First-principles data

Fe5Ni in P4/mmm, No. 123, +1.5% uniaxial strain along [001] / HSE06 (remark: not the ground state) / net magnetization: 2.64 Bohr magnetons per atom
MnTe4Ti in P-3m1, No. 164, +2.25% shear strain between [11-20] and [0001] / HSE03 / net magnetization: 0.55 Bohr magnetons per atom
Cu2InMnSe4 in I-42m, No. 121 / HSE06 / net magnetization: 0.50 Bohr magnetons per atom
AlCu3Ni2 in P3m1, No. 156, on the lattice of Ru3AlNi2 / r²SCAN+rVV10 / net magnetization: 0.19 Bohr magnetons per atom
CuMn3Ni4 in Fmm2, No. 42 / r2SCAN / net magnetization: 1.74 Bohr magnetons per atom
CeScSi in I4/mmm, No. 139 / PBEsol / net magnetization: 0.35 Bohr magnetons per atom
CsF3V in Pm-3m, No. 221 / PBEsol+SOC / net magnetization: 0.00 Bohr magnetons per atom
Hg2NiRh in P4/mmm, No. 123, on the lattice of RhNiZn2 / WC / net magnetization: 0.00 Bohr magnetons per atom
chromium monogermanide in P213, No. 198, +1% biaxial strain in the (001) plane / PBEsol / net magnetization: 0.39 Bohr magnetons per atom
Mg4Mn4Si3Ge in I4mm / PBEsol+SOC (remark: not the ground state) / net magnetization: 0.64 Bohr magnetons per atom
BaCaFeS6Sr in F-43m, No. 216 / vdW-DF-cx / net magnetization: 0.29 Bohr magnetons per atom
NiCN2 in R-3m / r2SCAN / net magnetization: 0.00 Bohr magnetons per atom